| compound | space group | case | theory | remark | result |
|---|---|---|---|---|---|
| GaAgSeTe | Cc, #9 | (010) slab, 12.9 Å film | vdW-DF-cx | - | ionization potential (IP) 5.3 eV |
| HfTi | Cm | (010) surface, 9.2 Å film | PBEsol | - | surface energy 2.0 J/m² |
| Nb₂TaZrN₄ | P6̄m2, #187 | neutral H interstitial (Hᵢ), 32-atom cell | r2SCAN | - | electronic density of states near the Fermi level (within about 0.4 eV) 0.240 states/eV per atom |
| TlNa₄Cl₄Br | R3̄m, #166 | - | PET-OMAD-S (machine-learned potential) | - | c44 16.78 GPa; VRH Poisson's ratio 0.264; isotropic aggregate VP 3.368 km s⁻¹; aggregate shear-wave velocity VS 1.906 km s⁻¹; Debye temperature from elastic wave velocities 216.9 K |
| TiSSe | - | neutral S monovacancy (V_S) in a sheet, 36-atom cell | r2SCAN | doubtful | electronic density of states near the Fermi level (within about 0.4 eV) 0.273 states/eV per atom; spin polarisation in the vicinity of the Fermi level 32.81 %; net spin magnetization integrated over the cell 1.731 μB |
| CdZnCa₁₀O₁₂ | C2/m, #12 | - | PBE | - | cell volume per atom 14 Å^3/atom |
| In3GaP4 | P-43m | - | PBEsol | - | density 4.658 g/cm3; average nearest-neighbour interatomic distance 2.443 Å; unit-cell edge length a 5.767 Å; average distance between In and its 4 nearest neighbours 2.536 Å; average distance between Ga and its 4 nearest neighbours 2.387 Å |
| TiWO₄ | Pmma, #51 | (100) slab, 3.9 Å film | WC | - | work function φ 4.4 eV |